crystal, system, theory, remark, result
bare Co(0001), "F atom (in F5Mo; bonded to Mo, and to Co of the surface; one of 2 alike) of the adsorbed product of the step MoF6 → MoF5* + F*, coverage 1.19 per nm²", r²SCAN+rVV10, the product may have lower forms, bonded F–Mo distance 1.97 angstrom; F–Co bond length to the surface 2.06 angstrom; z − z(top heavy atom of the adsorbate-free surface) 2.2 angstrom
"bare NiSi(010), in the setting Pnma, whose b is the shortest axis", "F atom (bonded to Mo, and to Ni of the surface) of intact adsorbed MoF6, coverage 0.89 per nm²", r²SCAN+rVV10, "the thin slab distorts; the surface is metastable, as it has a lower form; partly dissociated, with a bond stretched by over 18%; at best metastable, as a reacted form is lower", bonded F–Mo distance 1.95 angstrom; F–Ni bond length to the surface 2.13 angstrom; z − z(top heavy atom of the adsorbate-free surface) 1.9 angstrom
"p(2×2)-O/Ir(111) (0.25 ML, fcc hollow)", "F atom (bonded to Mo, and to Ir of the surface; one of 2 alike) of intact adsorbed MoF6, surface coverage 0.98 nm⁻²", r²SCAN+rVV10, "partly dissociated, with a bond stretched by over 18%; a bond of the surface opens", bonded F–Mo distance 2.22 angstrom; F–Ir bond length to the surface 2.03 angstrom; z − z(top heavy atom of the adsorbate-free surface) 0.8 angstrom
β-Si3N4(0001) surface with 6.0 NH2 and 6.0 NH groups per nm², "F atom (in F4H3MoN2; bonded to Mo; accepting an H bond from N) of the adsorbed product of the step N-MoF5* + N2H4 → N-MoF4(NHNH2)* + HF (earlier: MoF6 binds at N-H and loses F as HF), surface coverage 0.67 nm⁻²", r²SCAN+rVV10, the product may have lower forms, bonded F–Mo distance 1.96 angstrom; hydrogen-bond distance to the H of the donor N–H group 1.94 angstrom; z − z(top heavy atom of the adsorbate-free surface) 3.2 angstrom